Computed values

Task: estimate the rev-vdW-DF2 with HSE06 band edges result for substitutional tantalum on the aluminum site in monoclinic YAl3N4 [Cm] (chemically ordered alloy, 2a site, 4 N neighbors, mean bond length 1.95 Å, elemental reservoirs) (remark: not checked against measurements).
Answer: defect formation energy with E_F halfway between the VBM and CBM 0.33 eV and preferred defect charge q with the electron chemical potential at mid-gap 2 e

Q: What does r²SCAN+rVV10 with HSE06 band edges give for interstitial Mg in wurtzite CdS [P63mc] (with the pure elements as reservoirs) (remark: a lower state may be missing; not checked against measurements)?
A: The defect formation energy with E_F halfway between the VBM and CBM is -1.07 eV and the preferred defect charge q with the electron chemical potential at mid-gap is 2 e.

Task: estimate the DFT-HSE06 result for substitutional beryllium on the aluminum site in zinc-blende AlP [F-43m] (chemical potentials referenced to the elemental phases) (remark: not checked against measurements).
Answer: defect formation energy with E_F halfway between the VBM and CBM 1.25 eV, preferred defect charge q with the electron chemical potential at mid-gap -1 e, charge-state 0 formation energy (E_F at the VB maximum) 2.19 eV and charge-state -1 formation energy (E_F at the VB maximum) 2.39 eV

Task: estimate the rev-vdW-DF2 with HSE06 band edges result for substitutional hydrogen on the oxygen site in sinoite (Si2ON2) (chemical potentials referenced to the elemental phases) (remark: not checked against measurements).
Answer: defect formation energy with E_F halfway between the VBM and CBM 6.25 eV and preferred defect charge q with the electron chemical potential at mid-gap 1 e

Task: estimate the r²SCAN with HSE06 band edges result for Sb on Ta's site in B-Ta2O5 [C2/c] (with the pure elements as reservoirs) (remark: not checked against measurements).
Answer: defect formation energy with E_F halfway between the VBM and CBM 5.72 eV and preferred defect charge q with the electron chemical potential at mid-gap 0.00 e

Task: estimate the DFT-HSE06 result for interstitial ruthenium in rhombohedral GeTe (chemical potentials referenced to the elemental phases) (remark: a lower state may be missing; a hybrid suits this metal reservoir poorly; not checked against measurements).
Answer: defect formation energy with E_F halfway between the VBM and CBM 1.04 eV, preferred defect charge q with the electron chemical potential at mid-gap 0.00 e, charge-state +1 formation energy (E_F at the VB maximum) 1.03 eV, charge-state 0 formation energy (E_F at the VB maximum) 1.04 eV, charge-state -1 formation energy (E_F at the VB maximum) 1.48 eV and charge-state -2 formation energy (E_F at the VB maximum) 2.03 eV

Task: estimate the DFT-HSE06 result for interstitial zinc in cubic GaP (chemical potentials referenced to the elemental phases) (remark: a lower state may be missing; not checked against measurements).
Answer: defect formation energy with E_F halfway between the VBM and CBM 2.90 eV, preferred defect charge q with the electron chemical potential at mid-gap 2 e and charge-state +2 formation energy (E_F at the VB maximum) 0.64 eV

Task: estimate the rev-vdW-DF2 with HSE06 band edges result for substitutional beryllium on the hafnium site in monoclinic HfO2 [P2_1/c] (chemical potentials referenced to the elemental phases) (remark: not checked against measurements).
Answer: defect formation energy with E_F halfway between the VBM and CBM 5.20 eV and preferred defect charge q with the electron chemical potential at mid-gap -2 e